Calculated properties

Ti2Mn3Co in R-3m was studied in r²SCAN, where its Bader partial charge averaged over Ti sites equals 1.16 e, its Bader partial charge averaged over Mn sites equals -0.44 e and its Bader partial charge averaged over Co sites equals -1.02 e. Rb<sub>3</sub>NaIrO<sub>6</sub> in R-3c was studied in r²SCAN, where its Bader partial charge averaged over Rb sites equals 0.87 e, its Bader partial charge averaged over Na sites equals 0.88 e, its Bader partial charge averaged over Ir sites equals 2.55 e and its Bader partial charge averaged over O sites equals -1.00 e.